pristine Ge(100) in the p(2×2) asymmetric-dimer structure, one impact of a neutral 25 eV Ar atom, incident along the normal, aimed at a point 0.1 Å from the highest Ge atom, on a line that passes 0.10 Å from Ge at the top and 1.87 Å from Ge 1.6 Å below the top, slab at 0 K, at the moment of the greatest force on the projectile | r2SCAN (remark: not checked against measurements; one trajectory, not a mean) | potential energy relative to the slab at rest and the projectile at infinity 15.85 eV